Simulation summary

monoclinic RaAcPt2 [P2_1/m]
functional: r2SCAN, harmonic
r2SCAN frequency of the lowest optical mode at Γ (negative values denote imaginary frequencies): 42 cm⁻¹
frequency of the top phonon branch at Γ at the r2SCAN level, ignoring LO-TO splitting: 112 cm⁻¹
softest cell-doubling zone-boundary phonon in r2SCAN (imaginary frequencies given as negative): 22 cm⁻¹
largest imaginary phonon frequency (r2SCAN, given as negative, 0 if none): 0 cm⁻¹
maximum phonon frequency (r2SCAN): 116 cm⁻¹
average phonon frequency ⟨ω⟩ calculated with r2SCAN: 67 cm⁻¹

trigonal CaMgCdBr6 [P312]
functional: r2SCAN+rVV10, harmonic
r2SCAN frequency of the lowest optical mode at Γ (negative values denote imaginary frequencies): 41 cm⁻¹
frequency of the top phonon branch at Γ at the r2SCAN level, ignoring LO-TO splitting: 246 cm⁻¹
softest cell-doubling zone-boundary phonon in r2SCAN (imaginary frequencies given as negative): 19 cm⁻¹
largest imaginary phonon frequency (r2SCAN, given as negative, 0 if none): 0 cm⁻¹
maximum phonon frequency (r2SCAN): 272 cm⁻¹
average phonon frequency ⟨ω⟩ calculated with r2SCAN: 125 cm⁻¹

monoclinic Sr2PdTiO6 [C2/m]
functional: r2SCAN, harmonic
r2SCAN frequency of the lowest optical mode at Γ (negative values denote imaginary frequencies): 48 cm⁻¹
frequency of the top phonon branch at Γ at the r2SCAN level, ignoring LO-TO splitting: 783 cm⁻¹
softest cell-doubling zone-boundary phonon in r2SCAN (imaginary frequencies given as negative): -32 cm⁻¹
largest imaginary phonon frequency (r2SCAN, given as negative, 0 if none): -32 cm⁻¹
maximum phonon frequency (r2SCAN): 809 cm⁻¹

rhombohedral Cs2K2CdP2 [R-3m], element: K
functional: r2SCAN+rVV10, harmonic
r2SCAN frequency of the lowest optical mode at Γ (negative values denote imaginary frequencies): 37 cm⁻¹
frequency of the top phonon branch at Γ at the r2SCAN level, ignoring LO-TO splitting: 350 cm⁻¹
softest cell-doubling zone-boundary phonon in r2SCAN (imaginary frequencies given as negative): 18 cm⁻¹
largest imaginary phonon frequency (r2SCAN, given as negative, 0 if none): 0 cm⁻¹
maximum phonon frequency (r2SCAN): 376 cm⁻¹
average phonon frequency ⟨ω⟩ calculated with r2SCAN: 108 cm⁻¹

hexagonal Sr4NiPdCu2 [P-6m2]
functional: r2SCAN+rVV10, harmonic
r2SCAN frequency of the lowest optical mode at Γ (negative values denote imaginary frequencies): 17 cm⁻¹
frequency of the top phonon branch at Γ at the r2SCAN level, ignoring LO-TO splitting: 220 cm⁻¹
softest cell-doubling zone-boundary phonon in r2SCAN (imaginary frequencies given as negative): 11 cm⁻¹
largest imaginary phonon frequency (r2SCAN, given as negative, 0 if none): 0 cm⁻¹
maximum phonon frequency (r2SCAN): 229 cm⁻¹
average phonon frequency ⟨ω⟩ calculated with r2SCAN: 112 cm⁻¹

tetragonal TeCl2F2 [P-42_1m], element: Cl
functional: r2SCAN+D4, harmonic
r2SCAN frequency of the lowest optical mode at Γ (negative values denote imaginary frequencies): 20 cm⁻¹
frequency of the top phonon branch at Γ at the r2SCAN level, ignoring LO-TO splitting: 501 cm⁻¹
softest cell-doubling zone-boundary phonon in r2SCAN (imaginary frequencies given as negative): 25 cm⁻¹
largest imaginary phonon frequency (r2SCAN, given as negative, 0 if none): 0 cm⁻¹
maximum phonon frequency (r2SCAN): 502 cm⁻¹
average phonon frequency ⟨ω⟩ calculated with r2SCAN: 193 cm⁻¹

orthorhombic NaLi2Cl3 [Cmc2_1]
functional: r2SCAN, harmonic
r2SCAN frequency of the lowest optical mode at Γ (negative values denote imaginary frequencies): 64 cm⁻¹
frequency of the top phonon branch at Γ at the r2SCAN level, ignoring LO-TO splitting: 371 cm⁻¹
softest cell-doubling zone-boundary phonon in r2SCAN (imaginary frequencies given as negative): 23 cm⁻¹
largest imaginary phonon frequency (r2SCAN, given as negative, 0 if none): 0 cm⁻¹
maximum phonon frequency (r2SCAN): 425 cm⁻¹
average phonon frequency ⟨ω⟩ calculated with r2SCAN: 202 cm⁻¹

La2TaON3 [I4mm]
functional: r2SCAN, harmonic
r2SCAN frequency of the lowest optical mode at Γ (negative values denote imaginary frequencies): 65 cm⁻¹
frequency of the top phonon branch at Γ at the r2SCAN level, ignoring LO-TO splitting: 695 cm⁻¹
softest cell-doubling zone-boundary phonon in r2SCAN (imaginary frequencies given as negative): -112 cm⁻¹
largest imaginary phonon frequency (r2SCAN, given as negative, 0 if none): -112 cm⁻¹
maximum phonon frequency (r2SCAN): 949 cm⁻¹